Computed values

At the r2SCAN level, a mercury substitutional on aluminum ($\mathrm{Hg_{Al}}$) in AlPS$_{3}$Se (No. 1) (1 in every 6 substituted) shows a substitution energy of 3.5 eV. According to BEEF-vdW, a nickel substitutional on platinum ($\mathrm{Ni_{Pt}}$) in Nb$_{6}$PtAg (No. 200) (1 in every 4 substituted) has a substitution energy of 1.4 eV. According to PBEsol, a scandium substitutional on titanium ($\mathrm{Sc_{Ti}}$) (site 2 of 2) in La$_{4}$Ti$_{3}$O$_{12}$ (No. 148) (1 in every 6 substituted) has a substitution energy of 2.0 eV. At the r2SCAN level, a cadmium substitutional on silver ($\mathrm{Cd_{Ag}}$) in Fe$_{2}$AgS$_{3}$ (No. 64) (1 in every 4 substituted) shows a substitution energy of -0.5 eV. At the PBEsol level, a boron substitutional on carbon ($\mathrm{B_{C}}$) (site 4 of 4) in Ta$_{7}$VC$_{8}$ (No. 2) (1 in every 16 substituted) shows a substitution energy of 0.0 eV. According to PBEsol, a nitrogen substitutional on oxygen ($\mathrm{N_{O}}$) in BaAuO$_{2}$ (No. 194) (1 in every 16 substituted) has a substitution energy of 3.7 eV. According to r2SCAN-L, an antimony substitutional on phosphorus ($\mathrm{Sb_{P}}$) (site 3 of 3) in Al$_{4}$NP$_{3}$ (No. 160) (1 in every 12 substituted) (remark: doubtful: it includes the strain energy of another functional's geometry) has a substitution energy of 2.2 eV. According to r2SCAN+rVV10, an indium substitutional on zinc ($\mathrm{In_{Zn}}$) (site 2 of 2) in BeZnTe$_{2}$ (No. 8) (1 in every 8 substituted) has a substitution energy of 1.6 eV. At the rVV10 level, Na substituting for Se in β-GaSe (P63/mmc) (1 in 16) (remark: doubtful) shows a substitution energy of 1.6 eV. At the PET-MAD-S 1.6 (machine-learned potential) level, a germanium substitutional on gallium ($\mathrm{Ge_{Ga}}$) (site 2 of 3) in MgLa$_{2}$Zn$_{3}$Ga$_{4}$ (No. 21) (1 in every 12 substituted) shows a substitution energy of 0.1 eV. According to r2SCAN, an oxygen substitutional on nitrogen ($\mathrm{O_{N}}$) in LaRh$_{2}$Si$_{2}$N (No. 139) (1 in every 5 substituted) has a substitution energy of -1.9 eV. According to HSE06, a platinum substitutional on palladium ($\mathrm{Pt_{Pd}}$) in Pd$_{6}$S (No. 163) (1 in every 36 substituted) (remark: doubtful: it includes the strain energy of another functional's geometry) has a substitution energy of 0.2 eV. At the HSE06 level, a silicon substitutional on indium ($\mathrm{Si_{In}}$) (6-fold site) in Ni$_{3}$AgIn$_{2}$ (No. 187) (1 in every 12 substituted) shows a substitution energy of -0.2 eV. At the MS1 level, an antimony substitutional on tantalum ($\mathrm{Sb_{Ta}}$) in B-Ta$_{2}$O$_{5}$ (No. 15) (1 in every 8 substituted) (remark: doubtful: it includes the strain energy of another functional's geometry) shows a substitution energy of 5.2 eV. At the PBEsol level, a cadmium substitutional on indium ($\mathrm{Cd_{In}}$) (site 2 of 2) in SrLa$_{5}$In$_{4}$ (No. 123) (1 in every 16 substituted) shows a substitution energy of 0.4 eV. According to PBEsol, a germanium substitutional on silicon ($\mathrm{Ge_{Si}}$) in Fe$_{2}$Al$_{3}$Si (No. 227) (1 in every 4 substituted) has a substitution energy of 1.0 eV. At the MACE-MPA-0 (machine-learned potential) level, a cobalt substitutional on germanium ($\mathrm{Co_{Ge}}$) in alpha-GeTe (1 in every 16 substituted) shows a substitution energy of 1.3 eV. According to BEEF-vdW, an antimony substitutional on phosphorus ($\mathrm{Sb_{P}}$) in BaIrP (No. 198) (1 in every 16 substituted) (remark: doubtful: it includes the strain energy of another functional's geometry) has a substitution energy of 1.0 eV. At the r2SCAN-L level, Cd substituting for Mg (next to 6 Ga and 6 Mg) in Mg2Ga (P-62m) (1 in 24) shows a substitution energy of 0.0 eV. At the r2SCAN+SOC level, a gallium substitutional on aluminum ($\mathrm{Ga_{Al}}$) in IrCuAl$_{2}$ (No. 225) (1 in every 16 substituted) shows a substitution energy of 0.9 eV. At the LDA level, a gold substitutional on rhodium ($\mathrm{Au_{Rh}}$) in Y$_{2}$IrRh (No. 123) (1 in every 8 substituted) (remark: doubtful: it includes the strain energy of another functional's geometry) shows a substitution energy of -0.1 eV. According to HSE06, an arsenic substitutional on titanium ($\mathrm{As_{Ti}}$) in tetragonal SrTiO$_{3}$ (1 in every 8 substituted) (remark: doubtful: it includes the strain energy of another functional's geometry) has a substitution energy of 7.5 eV. According to HSE06, a silicon substitutional on arsenic ($\mathrm{Si_{As}}$) (site 2 of 5) in In$_{4}$Al$_{3}$P$_{2}$As$_{5}$ (No. 1) (1 in every 10 substituted) (remark: doubtful: it includes the strain energy of another functional's geometry) has a substitution energy of 2.1 eV. According to r2SCAN+SOC, a cadmium substitutional on aluminum ($\mathrm{Cd_{Al}}$) (next to 4 Rh and 4 Ru) in Ru$_{3}$RhAl$_{4}$ (No. 123) (1 in every 16 substituted) has a substitution energy of 2.9 eV. According to SevenNet-0+D3(BJ) (machine-learned potential), Te substituting for S (site 2 of 2) in SrB2S4 (P2/m) (1 in 16) has a substitution energy of 1.6 eV. At the HSE06 level, a phosphorus substitutional on germanium ($\mathrm{P_{Ge}}$) (site 1 of 8) in SnGe$_{8}$Si$_{3}$ (No. 156) (1 in every 32 substituted) (remark: doubtful: it includes the strain energy of another functional's geometry) shows a substitution energy of 0.6 eV. According to PBEsol, Co substituting for Zn in LiNbO3-type ZnGeO3 (R3c) (1 in 8) has a substitution energy of 1.9 eV. At the r2SCAN+D3(BJ) level, an arsenic substitutional on tellurium ($\mathrm{As_{Te}}$) (site 1 of 2) in TiTe$_{2}$ (No. 186) (1 in every 16 substituted) shows a substitution energy of 0.7 eV. At the HSE06 level, a barium substitutional on tantalum ($\mathrm{Ba_{Ta}}$) in θ-TaN (No. 187) (1 in every 18 substituted) shows a substitution energy of 9.2 eV. According to HSE06, a magnesium substitutional on zinc ($\mathrm{Mg_{Zn}}$) in Zn$_{2}$SiO$_{4}$-II (1 in every 8 substituted) has a substitution energy of -2.6 eV. At the PBEsol level, a germanium substitutional on gallium ($\mathrm{Ge_{Ga}}$) in Y$_{4}$Cu$_{2}$ZnGa (No. 166) (1 in every 4 substituted) shows a substitution energy of -0.5 eV. According to SOGGA11, a tin substitutional on gallium ($\mathrm{Sn_{Ga}}$) in AgCu$_{2}$GaS$_{4}$ (No. 121) (1 in every 4 substituted) (remark: doubtful: it includes the strain energy of another functional's geometry) has a substitution energy of 0.2 eV.